A lattice N atom given an initial recoil energy in disilicon dinitride oxide (sinoite phase, lattice parameters c < b < a, knock-on atom bound to 3 Si, supercell of 200 atoms at 0 K, launched in the [-0.17 1 -0.64] direction, 54° from head-on toward a bonded neighbour, Si atom 1.0 Å ahead and 1.4 Å off the launch line) was studied in r2SCAN molecular dynamics (remark: not checked against measurements), where its stored energy E_stored of the relaxed displacement damage from a primary knock-on atom of 17.2 eV equals 7.34 eV.

Within PBEsol on r2SCAN geometries, a lattice N atom given an initial recoil energy in gallium nitride [P6_3mc, no. 186] (wurtzite-type, 192-atom supercell at 0 K, one trajectory, recoil atom 4-fold coordinated by Ga, launched with 42.8 eV along [-0.79 -0.21 1 -0.34], 40° from head-on with a bonding partner, Ga atom 1.5 Å along the launch line and 1.2 Å off it) (remark: not checked against measurements) is found to have an E_stored (relaxed defect configuration) of 7.27 eV.

A lattice Ga atom given an initial recoil energy in gallium antimonide [F-43m, no. 216] (one 7.57 eV recoil event along [-1 1 0.2] in a 144-atom cell at 0 K, 4-fold coordinated by Sb, launched 43° from the vector to a bonded neighbour, initial line of flight passing 0.6 Å from the Ga atom 4.3 Å ahead) was studied in HSE06 on r2SCAN geometries (remark: not checked against measurements), where its E_stored (relaxed defect configuration) equals 4.65 eV.

Within r2SCAN molecular dynamics, a lattice Sb atom given an initial recoil energy in aluminum antimonide [F-43m, no. 216] (primary knock-on atom with 4 bonds to Al, directed along [0.32 -0.48 1], 26° from head-on with a bonded neighbor, aimed 1.2 Å wide of the Al atom 2.4 Å ahead, 144-atom system at 0 K) (remark: not checked against measurements) is found to have a stored energy E_stored of the relaxed displacement damage from a primary knock-on atom of 14.3 eV of 4.64 eV.

Within r2SCAN molecular dynamics, a lattice B atom given an initial recoil energy in boron nitride [F-43m, no. 216] (primary knock-on atom with 4 bonds to N, directed along [-1 0.15 0.55], 46° from head-on with a bonded neighbor, aimed 0.7 Å wide of the N atom 2.9 Å ahead, 184-atom system at 0 K) (remark: not checked against measurements) is found to have a stored energy E_stored of the relaxed displacement damage from a primary knock-on atom of 97.2 eV of 15.45 eV and a stored energy E_stored of the relaxed displacement damage from a primary knock-on atom of 106 eV of 15.45 eV.

Within RPBE on r2SCAN geometries, a lattice S atom given an initial recoil energy in tungsten disulfide (2H, 3-fold W-coordinated PKA, 150 atoms, T = 0 K, r2SCAN+rVV10 lattice constants, PKA direction [-1 0.24 0.76 0.03] at 38° to a bond, impact parameter 0.9 Å on the S atom 3.0 Å ahead, one run, E_PKA = 20.6 eV) (remark: not checked against measurements) is found to have an E_stored (relaxed defect configuration) of 6.88 eV.

A lattice Al atom given an initial recoil energy in aluminum arsenide [F-43m, no. 216] (T = 0 K, N = 144 atoms, CN = 4 (As), PKA direction [1 1 0.17], 28° off the PKA→As bond vector, impact parameter b = 0.5 Å to Al 4.0 Å ahead) was studied in r2SCAN molecular dynamics (remark: not checked against measurements), where its stored energy E_stored of the relaxed displacement damage from a primary knock-on atom of 17.2 eV equals 5.43 eV.

A recoiling O atom in InGaZnO4 (layered, Ga/Zn-ordered structure, axes b < a < c, bonded to 1 Ga and 3 In, 182-atom cell at 0 K, kicked along [-1 0.49 -0.37], 60° from pointing at a bonded neighbour, on a line that passes 0.8 Å from the Zn atom 3.7 Å ahead) was studied in r2SCAN molecular dynamics (remark: not checked against measurements; may depend on the k-points and the cell's size), where its stored energy E_stored of the relaxed displacement damage from a primary knock-on atom of 20.6 eV equals 5.99 eV.

Within r2SCAN, a lattice As atom given an initial recoil energy in InGaAs2 (CuAu-ordered ZB, knock-on atom with 2 Ga and 2 In neighbours, 144-atom box at 0 K, recoil direction [1 -0.47 -0.69], 56° off the nearest bond, undeflected path passing 1.2 Å from the In atom 4.8 Å ahead, single 13.1 eV recoil run) (remark: not checked against measurements) is found to have an E_stored (relaxed defect configuration) of 6.19 eV.